Calculated properties

[r2SCAN] a-InGaZnO4, Ga atom (bonded to 4 O at 1.81 to 1.86 Å), melt-quench model no. 8, without defects (remark: such values missed their lab check; a learned potential made the glass; the sign means little, as η is near 1): ⁷¹Ga quadrupole coupling constant (C_Q) = 14.3 MHz, asymmetry parameter of the nuclear quadrupole interaction = 1